Within r²SCAN, monazite-type strontium selenate is found to have an average QTAIM atomic volume of Sr of 16.6 Å^3, an average QTAIM atomic volume of Se of 8.1 Å^3 and an average QTAIM atomic volume of O of 15.7 Å^3.
Ba2Ta2O7 (Imma) was studied in r²SCAN, where its energy above the convex hull equals 52 meV atom⁻¹, its cohesive energy equals 6.88 eV/atom, its density equals 7.62 g/cm3 and its energy of formation including the spin-orbit interaction equals -3.252 eV/atom.
Ag$_{2}$GeO$_{4}$ (Fddd) was studied in r2SCAN shifted to the HSE06 gap, where its n$_{∞}$ equals 2.92, its optical permittivity ε$_{opt}$ equals 8.54, its optical constant n at 589 nm equals 5.37, its long-wavelength birefringence equals 1.199, its refractive-index anisotropy at 589 nm equals 4.045 and its photon energy at which the direct absorption coefficient reaches 1 μm⁻¹ equals 1.57 eV.
Within r²SCAN, chromium monogermanide (P2$_{1}$3) is found to have a ħω_p of 2.04 eV, an rms electron group velocity at E$_{F}$ of 2.56 ×10⁵ m/s and a bulk resistivity × electron mean free path of 36.8 ×10⁻¹⁶ Ω m².
Sr2Pd3GaSn4 (P-4m2) was studied in r²SCAN, where its Sr-site V$_{zz}$ equals 2.61 ×10²¹ V/m², its EFG asymmetry parameter η at the Sr site equals 0.69, its Sr quadrupolar coupling magnitude equals 19.3 MHz, its highest Sr NQR frequency equals 3.08 MHz, its Ga-site V$_{zz}$ equals -4.50 ×10²¹ V/m² and its EFG asymmetry parameter η at the Ga site equals 0.00.
Within r²SCAN, HfTa$_{2}$Rh$_{5}$ intermetallic (Pbam) is found to have a ΔE$_{f}$ of -0.65 eV/atom.
Within r²SCAN, SrPdAgSb2 (P4/nmm) is found to have a resistivity–mean free path product along the worst axis of 43.8 ×10⁻¹⁶ Ω m².
Within r2SCAN+U, magnesium manganese chromium oxide (Mg$_{14}$MnCrO$_{16}$) (Pmmm) is found to have a hole mass along the a-axis of 4.8 m0 and an effective hole mass along the crystallographic c axis of 34 m0.